Simulation summary

compound & symmetry & system & theory & remark & result \\
\hline
orthorhombic Cd₂Hg₂SeTe₃ & Pmm2, no. 25 & - & r²SCAN & - & mean atomic volume 34 Å^3/atom \\
tetragonal PdPtGe & P4/nmm, no. 129 & lattice fixed to that of PdNiGe & LDA & - & D(E) averaged from about 0.2 eV below to about 0.2 eV above EF 0.134 states/eV per atom \\
tetragonal K₃NaS₂ & P4̄m2, no. 115 & - & SevenNet-0 (machine-learned potential) & - & mean atomic volume 32 Å^3/atom \\
In2AlGaS4 & Cm & +1% biaxial strain in the (010) plane, other dimensions held & r²SCAN & - & nearest-neighbor distance averaged over all atoms 2.405 Å; shortest S–neighbor distance in the first coordination shell 2.232 Å; maximum distance from S to its first-shell neighbors 2.315 Å \\
Al3B2P3Sb2 & R3m & - & HSE06 & - & D(E) averaged from about 0.2 eV below to about 0.2 eV above EF 0.089 states/eV per atom \\
orthorhombic Mn₂SiSe₄ & Cmmm, no. 65 & - & MACE-MPA-0 (machine-learned potential) & - & incompressibility 49 GPa \\
triclinic Rb₂InBiBr₄Cl₂ & P1, no. 1 & - & PBEsol & - & incompressibility 15 GPa \\
B19 MoRh & - & shear strain of +4.5% between the [100] and [001] directions & HSE06 & without LO-TO splitting & highest-frequency Γ mode without LO–TO splitting 249 cm-1 \\